Computed values

Manganese on the zinc site in N4WZn3 in Pmn21 (Wyck. 4b, frac. coords. 0.25 0.33 0.5) was studied in r2SCAN with HSE06 band edges, where its Ec − ε(0/1-) equals 0.10 eV.

Within DFT (r2SCAN), the 193Ir Mössbauer spectrum of ThMgIr2H6 in R-3m is found to have a ΔEQ(Ir) of -0.70 mm/s, a Vzz at the Ir nucleus of -4.56 ×10²¹ V/m² and a η of the EFG at Ir of 0.00.